Calculated properties

At the MS-B86bl level, Nb_Ta in Al4Ir5Ta (space group P4/mmm, #123) (1-in-4 replacement) shows an electronic density of states near the Fermi level (within about 0.4 eV) of 0.203 states/eV per atom.

At the r2SCAN level, Nb_V in V2Cu2MgO8 (space group C2/m, #12) (1-in-4 replacement) (remark: not the ground state) shows an electronic density of states near the Fermi level (within about 0.4 eV) of 0.044 states/eV per atom, a spin polarization P close to the Fermi level of -58.76 %, a net spin magnetisation per cell of 4 μ_B and a largest on-site spin moment of 0.616 μ_B.

At the HSE06 level, AlTa8 (space group I4/mmm, #139) shows an electronic density of states near the Fermi level (within about 0.4 eV) of 0.775 states/eV per atom.

At the PBEsol level, neutral Hf_Ir (site 2 of 2) in Ir2MnHf (space group Pmmm, #47) (32 atoms/cell) shows an electronic density of states near the Fermi level (within about 0.4 eV) of 0.642 states/eV per atom, a net spin magnetisation per cell of 0.000 μ_B and a largest on-site spin moment of 3.165 μ_B.

According to r2SCAN, Au7Sb3 (space group C2/m) has an electronic density of states near the Fermi level (within about 0.4 eV) of 0.350 states/eV per atom.

At the HSE12 level, AlTa2 (space group I41/amd, #141) shows an electronic density of states near the Fermi level (within about 0.4 eV) of 0.313 states/eV per atom.

According to r2SCAN+D3(BJ), Ti4GeN2 (space group Cmcm, #63) has an electronic density of states near the Fermi level (within about 0.4 eV) of 0.466 states/eV per atom.

At the HSE06 level, Pd_Ni in Ni4YCaSi4 (space group Cmmm, #65) (1-in-12 replacement) shows an electronic density of states near the Fermi level (within about 0.4 eV) of 0.420 states/eV per atom.

At the HSE03 level, neutral Va_Nb in NbCaSr2O6 (space group P21/c, #14) (40 atoms/cell) shows an electronic density of states near the Fermi level (within about 0.4 eV) of 0.123 states/eV per atom.

At the r2SCAN+D3(BJ)-ATM level, Hf substituting for Zr in Sc3ZrSn2 (space group P-4m2) (1 in 4) shows an electronic density of states near the Fermi level (within about 0.4 eV) of 0.725 states/eV per atom.

At the r2SCAN level, As_Ge in Ru4Hf3Ge (space group Pmmm, #47) (1-in-4 replacement) shows an electronic density of states near the Fermi level (within about 0.4 eV) of 0.274 states/eV per atom.

At the LDA level, IrCoFeTi3 (space group I4/mmm, #139) shows an electronic density of states near the Fermi level (within about 0.4 eV) of 0.979 states/eV per atom, a spin polarization P close to the Fermi level of 13.28 % and a largest on-site spin moment of 0.911 μ_B.

At the HSE06 level, neutral Va_Hf in RhTi3Hf2 (space group R-3m, #166) (24 atoms/cell) shows an electronic density of states near the Fermi level (within about 0.4 eV) of 0.924 states/eV per atom.

At the OFR2 level, Rh2Sb (space group Pnma, #62) shows an electronic density of states near the Fermi level (within about 0.4 eV) of 0.661 states/eV per atom.

At the r2SCAN+D3(BJ) level, ordered Rh2ZnSn0.5Si0.5 (space group P4/mmm, #123) shows an electronic density of states near the Fermi level (within about 0.4 eV) of 0.299 states/eV per atom.

According to GFN1-xTB (tight binding), C_Si (site 7 of 10) in SnGe3Si10 (space group R3m, #160) (1-in-30 replacement) has an electronic density of states near the Fermi level (within about 0.4 eV) of 0.123 states/eV per atom.

At the LDA level, PtNiFe6N2 (space group Fm-3m, #225) shows an electronic density of states near the Fermi level (within about 0.4 eV) of 1.004 states/eV per atom, a spin polarization P close to the Fermi level of -55.18 % and a largest on-site spin moment of 2.412 μ_B.

According to PBEsol, Rh2Mg2Si (space group P4/mbm, #127) has an electronic density of states near the Fermi level (within about 0.4 eV) of 0.405 states/eV per atom.

At the PBEsol level, Sr4Mg2In6Al7Cd (space group Amm2) (middle pair) shows an electronic density of states near the Fermi level (within about 0.4 eV) of 0.285 states/eV per atom.

At the HSE06 level, In8Cu2AgNi (space group C222, #21) shows an electronic density of states near the Fermi level (within about 0.4 eV) of 0.326 states/eV per atom.

According to PBEsol, neutral Va_Ge (site 2 of 3) in ordered Sn0.125Ge0.875 (space group R3, #146) (32 atoms/cell) has an electronic density of states near the Fermi level (within about 0.4 eV) of 0.290 states/eV per atom.

According to BLYP, GaMn6V5 (space group C2/m, #12) (remark: doubtful) has an electronic density of states near the Fermi level (within about 0.4 eV) of 0.757 states/eV per atom, a spin polarization P close to the Fermi level of -12.32 % and a largest on-site spin moment of 1.709 μ_B.

At the PBEsol level, GaSnInTe3 (space group Fmm2, #42) shows an electronic density of states near the Fermi level (within about 0.4 eV) of 0.422 states/eV per atom.

At the vdW-DF-cx level, a neutral Ta-on-Nb antisite in TaNb4Si3 (space group C2/c) (32-atom cell) shows an electronic density of states near the Fermi level (within about 0.4 eV) of 0.555 states/eV per atom.

According to HSE06, a neutral Pd vacancy in Hf4PdCu (space group P4/mmm) (54-atom cell) has an electronic density of states near the Fermi level (within about 0.4 eV) of 0.532 states/eV per atom.

According to TASK, F substituting for O (5-fold site) in MgCu2O3 (space group Pmmn) (8.33% F) has an electronic density of states near the Fermi level (within about 0.4 eV) of 0.380 states/eV per atom.

At the r2SCAN level, TiZr4ScSi4 (space group P4/m, #83) shows an electronic density of states near the Fermi level (within about 0.4 eV) of 0.788 states/eV per atom.

According to TM, ordered InP0.5As0.5 (space group P3m1, #156) has an electronic density of states near the Fermi level (within about 0.4 eV) of 0.367 states/eV per atom.

At the LDA level, Al5Mn2 (space group R-3m, #166) shows an electronic density of states near the Fermi level (within about 0.4 eV) of 0.449 states/eV per atom.

According to HSEsol, Pd substituting for Ir in Sr2IrNi (space group R3m) (1 in 7) has an electronic density of states near the Fermi level (within about 0.4 eV) of 0.476 states/eV per atom.

According to HSE06, Ge substituting for C (next to 4 W) in W2TiSiC4 (space group P3m1) (1 in 16) (remark: doubtful: the average over energy may be far from the value at the Fermi level itself, and can even change the other way) has an electronic density of states near the Fermi level (within about 0.4 eV) of 0.348 states/eV per atom.

According to PBEsol, a neutral La vacancy in LaScAl2 (space group Fm-3m) (32-atom cell) has an electronic density of states near the Fermi level (within about 0.4 eV) of 0.646 states/eV per atom.